## C10H5ClF2As2OS [P-1]
r2SCAN+D3(BJ) results
enthalpy of formation: -0.16 eV/atom

## IrSnS4 [P2/m, monoclinic]
rVV10 results
enthalpy of formation: -0.49 eV/atom